{"formula": "Y₃CdC", "sg": "Pm3̄m", "xc": "r2SCAN+rVV10", "mean absorption cross section per unit volume of a small sphere in water at wavelengths from 700 to 1350 nm [μm² per μm³]": 6.8, "mean absorption cross section per unit volume of a small sphere in water at wavelengths from 400 to 700 nm [μm² per μm³]": 12.8}
{"formula": "YMgCu₄", "sg": "F4̄3m", "xc": "r2SCAN", "mean absorption cross section per unit volume of a small sphere in water at wavelengths from 700 to 1350 nm [μm² per μm³]": 3.6, "mean absorption cross section per unit volume of a small sphere in water at wavelengths from 400 to 700 nm [μm² per μm³]": 21.7}
{"formula": "LuRh", "sg": "Pm-3m", "xc": "r2SCAN+rVV10", "mean absorption cross section per unit volume of a small sphere in water at wavelengths from 700 to 1350 nm [μm² per μm³]": 5.5, "mean absorption cross section per unit volume of a small sphere in water at wavelengths from 400 to 700 nm [μm² per μm³]": 27.3}
{"formula": "NaTiTaS₄", "sg": "P2/m", "case": "wavelength: 633, thickness: 10", "xc": "PBEsol", "mean absorption cross section per unit volume of a small sphere in water at wavelengths from 700 to 1350 nm [μm² per μm³]": 8.6, "mean interband contribution to Im ε between 800 and 2500 nm": 6.3}
{"formula": "BaPd₂Ge₂", "sg": "I4/mmm", "xc": "r2SCAN", "mean absorption cross section per unit volume of a small sphere in water at wavelengths from 700 to 1350 nm [μm² per μm³]": 7.6, "mean absorption cross section per unit volume of a small sphere in water at wavelengths from 400 to 700 nm [μm² per μm³]": 30.8}
{"formula": "AuGa4", "sg": "Ccce", "xc": "r2SCAN", "mean absorption cross section per unit volume of a small sphere in water at wavelengths from 700 to 1350 nm [μm² per μm³]": 2.0, "mean absorption cross section per unit volume of a small sphere in water at wavelengths from 400 to 700 nm [μm² per μm³]": 6.4}
{"formula": "TiRhPt₂", "sg": "P4/mmm", "xc": "r2SCAN", "mean absorption cross section per unit volume of a small sphere in water at wavelengths from 700 to 1350 nm [μm² per μm³]": 2.5, "mean absorption cross section per unit volume of a small sphere in water at wavelengths from 400 to 700 nm [μm² per μm³]": 6.2}
{"formula": "L12 ScIr₃", "xc": "r2SCAN", "mean absorption cross section per unit volume of a small sphere in water at wavelengths from 700 to 1350 nm [μm² per μm³]": 2.8, "mean absorption cross section per unit volume of a small sphere in water at wavelengths from 400 to 700 nm [μm² per μm³]": 14.3}
{"formula": "BaRh₂P₂", "sg": "I4/mmm", "xc": "r2SCAN", "mean absorption cross section per unit volume of a small sphere in water at wavelengths from 700 to 1350 nm [μm² per μm³]": 9.9, "mean absorption cross section per unit volume of a small sphere in water at wavelengths from 400 to 700 nm [μm² per μm³]": 17.3}
{"formula": "ZrReRuAl", "sg": "F4̄3m", "xc": "r2SCAN+rVV10", "mean absorption cross section per unit volume of a small sphere in water at wavelengths from 700 to 1350 nm [μm² per μm³]": 8.7, "mean absorption cross section per unit volume of a small sphere in water at wavelengths from 400 to 700 nm [μm² per μm³]": 9.4}
{"formula": "LuNiGa₄", "sg": "Cmcm", "xc": "r2SCAN", "mean absorption cross section per unit volume of a small sphere in water at wavelengths from 700 to 1350 nm [μm² per μm³]": 3.9, "mean absorption cross section per unit volume of a small sphere in water at wavelengths from 400 to 700 nm [μm² per μm³]": 11.3}
{"formula": "Pd₂GaSb", "sg": "Pmn2₁", "xc": "r2SCAN", "mean absorption cross section per unit volume of a small sphere in water at wavelengths from 700 to 1350 nm [μm² per μm³]": 3.5, "mean absorption cross section per unit volume of a small sphere in water at wavelengths from 400 to 700 nm [μm² per μm³]": 16.4}
{"formula": "nickeline (NiAs)", "sg": "P6₃/mmc", "xc": "r2SCAN", "mean absorption cross section per unit volume of a small sphere in water at wavelengths from 700 to 1350 nm [μm² per μm³]": 4.1, "mean absorption cross section per unit volume of a small sphere in water at wavelengths from 400 to 700 nm [μm² per μm³]": 23.5}
{"formula": "CaIn₆Sn", "sg": "Fm3̄m", "xc": "r2SCAN", "mean absorption cross section per unit volume of a small sphere in water at wavelengths from 700 to 1350 nm [μm² per μm³]": 1.3, "mean absorption cross section per unit volume of a small sphere in water at wavelengths from 400 to 700 nm [μm² per μm³]": 5.3}
{"formula": "AgTeSe", "sg": "P3̄m1", "case": "wavelength: 633, thickness: 10", "xc": "PBEsol", "mean absorption cross section per unit volume of a small sphere in water at wavelengths from 700 to 1350 nm [μm² per μm³]": 2.0, "mean interband contribution to Im ε between 800 and 2500 nm": 76.3}
{"formula": "Au₂SnSb₃", "sg": "R3̄", "xc": "r2SCAN+rVV10", "mean absorption cross section per unit volume of a small sphere in water at wavelengths from 700 to 1350 nm [μm² per μm³]": 3.2, "mean absorption cross section per unit volume of a small sphere in water at wavelengths from 400 to 700 nm [μm² per μm³]": 10.4}
{"formula": "ScMgCu₄", "sg": "F4̄3m", "case": "wavelength: 633, thickness: 10", "xc": "PBE", "mean absorption cross section per unit volume of a small sphere in water at wavelengths from 700 to 1350 nm [μm² per μm³]": 4.2, "mean interband contribution to Im ε between 800 and 2500 nm": 50.1}